Simulation summary

formula; system; method; remark; result
clean a-InGaZnO4 slab; reaction WF6 → WF5* + F* (dissociative adsorption), 1.16 nm² cell; r²SCAN+rVV10; "one patch of a glass that a learned potential made; other bonds change too; charges from the smooth valence density"; total Bader charge of the atoms that came from the gas (at the transition state) -0.47 e
clean AlN(11-20) surface; "reaction B(C2H5)3(g) → B(C2H5)2* + C2H5* (dissociative adsorption; B(C2H5)2 goes to the N atom and C2H5 to the Al atom) at two bonded surface atoms (bare Al and bare N), 1.07 nm² cell"; r²SCAN+rVV10; charges from the smooth valence density; "total Bader charge of the atoms that came from the gas (at the transition state) -0.09 e; total Bader charge of the atoms that came from the gas (with the products adsorbed) -0.10 e"
bare anatase TiO2(101); reaction MeOH → OMe* + H* (dissociative adsorption), 1.16 nm² cell; r²SCAN+rVV10; charges from the smooth valence density; "total Bader charge of the atoms that came from the gas (at the transition state) 0.06 e; total Bader charge of the atoms that came from the gas (with the products adsorbed) 0.19 e"
α-quartz SiO2(10-10) surface with 7.6 vicinal Si-OH groups per nm²; "etch step (*O)2SiF2 + HF(g) → (*O)SiF3 + *OH (HF breaking the Si-O back bond, with a neighbouring group of the surface as the proton's relay; once the site has reacted with 1 HF), 1.31 nm² cell"; r²SCAN+rVV10; charges from the smooth valence density; "total Bader charge of the atoms that came from the gas (at the transition state) -0.11 e; total Bader charge of the atoms that came from the gas (with the products adsorbed) -0.13 e"